| crystal | system | theory | remark | result |
|---|---|---|---|---|
| adsorbate-free cubic-phase TaN(100) with structural distortion | surface Ta atom (bonded to H and 5 N; 0.6 Å below the adsorbate-free surface's top heavy atom; one of 3 alike) beside intact adsorbed Si2H6, surface concentration Γ = 0.65 nm⁻² | RPBE ΔSCF on r2SCAN+rVV10 geometries | its lab check passed, but had no case like this; the thin slab distorts; the surface is metastable, as it has a lower form; the slab is probably too thin, so it may be 0.4 eV off; its calibration, in a metal, may not carry over; at best metastable, as a reacted form is lower | Ta 4f7/2 binding energy (referenced to the Fermi level, calibrated to one measured line) 23.64 eV |
| bare Ta(110) | surface Ta atom (bonded to 10 Ta, and to 2 O of the adsorbate; 0.1 Å above the adsorbate-free surface's top heavy atom) beside intact adsorbed acetic acid, coverage 0.81 per nm² | RPBE ΔSCF on r2SCAN+rVV10 geometries | at best metastable, as a reacted form is lower | Ta 4f7/2 binding energy (referenced to the Fermi level, calibrated to one measured line) 22.35 eV; Ta 4f7/2 chemical shift referenced to the substrate's own Ta 4f7/2 line 0.78 eV |